Simulation summary

With optB88-vdW//rev-vdW-DF2, we obtain for Al(CH3CH(CH2)CH3)(Me-amd) adsorbed on Al/Sc-terminated Al3Sc(111) (Me-amd: N,N'-dimethylacetamidinate) (remark: the same calculation in rev-vdW-DF2 missed its lab check) a formation energy (against Al(s), CH4(g), NH3(g) and H2(g)) of 4.12 eV.